DFT results

rev-vdW-DF2 gives the reaction SiCl4* → SiCl3* + Cl* on Ni/Si-terminated NiSi(111) (remark: this method missed its lab check) an activation energy (Ea) relative to the adsorbed reactant state of 0.52 eV and an apparent activation energy relative to the gas-phase reactant of 0.11 eV.

r2SCAN+rVV10//rev-vdW-DF2 predicts that the surface reaction CHNH_ads → CH_ads + NH_ads at the Co/Si-terminated (110) surface of CoSi2 (remark: the same calculation in rev-vdW-DF2 missed its lab check) has an activation energy (Ea) relative to the adsorbed reactant state of 0.93 eV.

rev-vdW-DF2 gives the decomposition of adsorbed MoO(NH2)Cl3 to adsorbed MoOCl3 and NH2 over the Mo/N-terminated (001) surface of β-Mo2N (remark: this method missed its lab check) an activation energy (Ea) relative to the adsorbed reactant state of 0.87 eV.

r2SCAN+rVV10//rev-vdW-DF2 gives *CH3N → *CH2N + *H on Al3Ti(110) (Al-terminated) (remark: the same calculation in rev-vdW-DF2 missed its lab check) an activation energy (Ea) relative to the adsorbed reactant state of 1.13 eV.

optB88-vdW//rev-vdW-DF2 gives the surface reaction cyclo[C(CH2CH3)(O)CHCHCHCH](a) → CH3CH2C(O)CHCHCHCH(a) on the Rh(111) facet (remark: the same calculation in rev-vdW-DF2 missed its lab check) an activation energy (Ea) relative to the adsorbed reactant state of 0.62 eV.

optB88-vdW//rev-vdW-DF2 gives the reaction MoCp(CO)* → Mo(Cp)* + CO* on Mo(111) (remark: the same calculation in rev-vdW-DF2 missed its lab check) an activation energy (Ea) relative to the adsorbed reactant state of 0.10 eV.

RPBE//rev-vdW-DF2 gives Al(CH3CH(CH2)CH3)F* → Al(CH3CH(CH2)CH3)* + F* on the Al/Ir-terminated IrAl(110) surface an activation energy (Ea) relative to the adsorbed reactant state of 0.78 eV.

RPBE//rev-vdW-DF2 predicts that the H-transfer step from adsorbed HCHO to the Ir(111) surface, HCHO* → HCO* + H* (remark: the saddle is mainly another motion than the bond's breaking) has an activation energy (Ea) relative to the adsorbed reactant state of 0.14 eV and an apparent activation energy relative to the gas-phase reactant of -0.12 eV.

r2SCAN+rVV10//rev-vdW-DF2 gives cyclo[C(CH2CH3)(O)CHCHCHCH]* → cyclo[C(CH2CH3)(O)CCHCHCH]* + H* on Ru(10-15) (remark: the same calculation in rev-vdW-DF2 missed its lab check) an activation energy (Ea) relative to the adsorbed reactant state of 0.50 eV.

rev-vdW-DF2 gives the reaction Ti(N(CH3)2)4* → Ti(N(CH3)2)3* + N(CH3)2* on Si-terminated TiSi(210) (axes b < c < a) (remark: this method missed its lab check; the barrier may be too low, as DFT didn't follow the whole path; the top lies below the separated reactants or products) an activation energy (Ea) relative to the adsorbed reactant state of -0.01 eV and an apparent activation energy relative to the gas-phase reactant of -1.88 eV.

RPBE//rev-vdW-DF2 predicts that the reaction SiCl2N(C(CH3)(NCH3))(CH3)* → SiClN(C(CH3)(NCH3))(CH3)* + Cl* on Si-terminated NiSi2(111) has an activation energy (Ea) relative to the adsorbed reactant state of 0.49 eV.

rev-vdW-DF2 gives the reaction CH3O* → HCHO* + H* on Ni-terminated δ-Ni2Si(100) (axes b < a < c) (remark: this method missed its lab check) an activation energy (Ea) relative to the adsorbed reactant state of 0.98 eV.

r2SCAN+rVV10//rev-vdW-DF2 predicts that the reaction Pt(MeCp)(CH3)3* → Pt(MeCp)(CH2)(CH3)2* + H* on Si-terminated PtSi(011) (axes b < a < c) (remark: the same calculation in rev-vdW-DF2 missed its lab check) has an activation energy (Ea) relative to the adsorbed reactant state of 1.54 eV and an apparent activation energy relative to the gas-phase reactant of 0.29 eV.

r2SCAN+rVV10//rev-vdW-DF2 gives the reaction CH3NH2* → CH3* + NH2* on Si-terminated Mo3Si(110) (remark: the same calculation in rev-vdW-DF2 missed its lab check) an activation energy (Ea) relative to the adsorbed reactant state of 2.25 eV and an apparent activation energy relative to the gas-phase reactant of 0.89 eV.

r2SCAN+rVV10//rev-vdW-DF2 predicts that the reaction ScCp2Cl* → Sc(cyclo[CCHCHCHCH])CpCl* + H* on Al/Sc-terminated Al3Sc(111) (remark: the same calculation in rev-vdW-DF2 missed its lab check) has an activation energy (Ea) relative to the adsorbed reactant state of 0.58 eV and an apparent activation energy relative to the gas-phase reactant of -0.83 eV.

optB88-vdW//rev-vdW-DF2 predicts that the surface reaction MoOI4_ads → MoI4_ads + O_ads on tetragonal MoSi2(110) terminated by both Mo and Si atoms (remark: the same calculation in rev-vdW-DF2 missed its lab check) has an activation energy (Ea) relative to the adsorbed reactant state of 0.77 eV and an apparent activation energy relative to the gas-phase reactant of -5.63 eV.

rev-vdW-DF2 gives the reaction Ta((CH3)3CN)(N(CH3)2)3* → Ta((CH3)3CN)(CH3NCH2)(N(CH3)2)2* + H* on Si-terminated TaSi2(10-12) (remark: this method missed its lab check) an activation energy (Ea) relative to the adsorbed reactant state of 1.22 eV and an apparent activation energy relative to the gas-phase reactant of -1.07 eV.

r2SCAN+rVV10//rev-vdW-DF2 predicts that the surface reaction SiFN(CH3)2(ads) → SiN(CH3)2(ads) + F(ads) on C49-TiSi2(021) with Si termination (lattice parameters a < c < b) (remark: the same calculation in rev-vdW-DF2 missed its lab check) has an activation energy (Ea) relative to the adsorbed reactant state of 0.99 eV.

RPBE//rev-vdW-DF2 gives the reaction Ru(Me-amd)(CO)* → Ru(Me-amd)* + CO* on Al-terminated RuAl(100) (Me-amd: N,N'-dimethylacetamidinate) an activation energy (Ea) relative to the adsorbed reactant state of 2.12 eV.

optB88-vdW//rev-vdW-DF2 gives the reaction Cu(hfac)* → Cu* + hfac* on Cu(111) (hfac: hexafluoroacetylacetonate) (remark: the same calculation in rev-vdW-DF2 missed its lab check) an activation energy (Ea) relative to the adsorbed reactant state of 0.63 eV.

RPBE//rev-vdW-DF2 predicts that the reaction Al(iPr-amd)(CH3)2* → Al(iPr-amd)(CH3)* + CH3* on Al/Ni-terminated NiAl(110) (iPr-amd: N,N'-diisopropylacetamidinate) (remark: the reactant is unbound in this method, so this means little) has an activation energy (Ea) relative to the adsorbed reactant state of 0.89 eV.

rev-vdW-DF2 predicts that the loss of iodine from SiI2OC(CH3)(CHC(CH3)(O))* to form SiIOC(CH3)(CHC(CH3)(O))* and I* on the RuSi(110) facet (CsCl-type, Ru/Si-terminated) (remark: this method missed its lab check) has an activation energy (Ea) relative to the adsorbed reactant state of 0.19 eV.

rev-vdW-DF2 gives the dissociation of adsorbed CH3C(O)2CHC(CH3)O into adsorbed acetylacetonate and adsorbed O on Co(0001) (acac: acetylacetonate) (remark: this method missed its lab check) an activation energy (Ea) relative to the adsorbed reactant state of 0.10 eV.

rev-vdW-DF2 gives decomposition of adsorbed CH2OH to adsorbed CH2 and adsorbed OH on the W(110) surface (remark: this method missed its lab check) an activation energy (Ea) relative to the adsorbed reactant state of 0.21 eV.

r2SCAN+rVV10//rev-vdW-DF2 gives the loss of one H atom from adsorbed CH3CHCH to the Al/Rh-terminated RhAl(110) surface, leaving CH3CCH* and H* (remark: the same calculation in rev-vdW-DF2 missed its lab check) an activation energy (Ea) relative to the adsorbed reactant state of 0.66 eV.

r2SCAN+rVV10//rev-vdW-DF2 predicts that the reaction Ta(NH)I2* → TaNI2* + H* on N-terminated ε-TaN(10-11) (remark: the same calculation in rev-vdW-DF2 missed its lab check) has an activation energy (Ea) relative to the adsorbed reactant state of 1.08 eV.

optB88-vdW//rev-vdW-DF2 gives the loss of one H atom from adsorbed Co(CH2CHCH2) to the Co/Si-terminated CoSi(100) surface, leaving Co(CH2CHCH)* and H* (remark: the same calculation in rev-vdW-DF2 missed its lab check) an activation energy (Ea) relative to the adsorbed reactant state of 0.75 eV.

rev-vdW-DF2 predicts that the reaction W((CH3)3CN)2(N(CH3)2)2* → W((CH3)3CN)(N(CH3)2)2* + (CH3)3CN* on Si-terminated tetragonal WSi2(112) (remark: this method missed its lab check) has an activation energy (Ea) relative to the adsorbed reactant state of 1.81 eV and an apparent activation energy relative to the gas-phase reactant of -0.98 eV.

RPBE//rev-vdW-DF2 predicts that *CCN → *C2 + *N on NbSi2(10-12) (Si-terminated) (remark: the surface itself rearranges) has an activation energy (Ea) relative to the adsorbed reactant state of 1.13 eV.

optB88-vdW//rev-vdW-DF2 predicts that the surface reaction CH3NCH2* → CH3NCH* + H* on the Si-terminated IrSi(011) surface (axes b < a < c) (remark: the same calculation in rev-vdW-DF2 missed its lab check) has an activation energy (Ea) relative to the adsorbed reactant state of 0.39 eV and an apparent activation energy relative to the gas-phase reactant of -1.25 eV.

r2SCAN+rVV10//rev-vdW-DF2 gives SiHCl3* dissociation to SiHCl2* + Cl* over Si-terminated HfSi(210) (lattice constants b < c < a) (remark: the same calculation in rev-vdW-DF2 missed its lab check; the barrier may be too low, as DFT didn't follow the whole path; it probably has a faster way to split) an activation energy (Ea) relative to the adsorbed reactant state of 0.16 eV and an apparent activation energy relative to the gas-phase reactant of -1.56 eV.

rev-vdW-DF2 gives the reaction Ta(CH3NCH2)(N(CH3)2)4* → Ta(N(CH3)2)4* + CH3NCH2* on Al-terminated Al3Ta(110) (remark: this method missed its lab check) an activation energy (Ea) relative to the adsorbed reactant state of 1.01 eV.